Simulation summary

Task: estimate the r2SCAN+rVV10 result for Cs₂Ac₂USe₆ in No. 12.
Answer: net magnetization 0.054 T

Task: estimate the r²SCAN result for Co$_{5}$Ir in Amm2, no. 38.
Answer: net magnetization 1.64 T and DOS spin polarization at E$_{F}$ -49 %

Q: What does r²SCAN give for BaCu(PO$_{4}$)F in P2$_{1}$2$_{1}$2$_{1}$, no. 19?
A: The net magnetization is 0.11 T.

Task: estimate the r2SCAN+rVV10 result for Cs3CeBi2S6 in C2/m.
Answer: net magnetization 0.032 T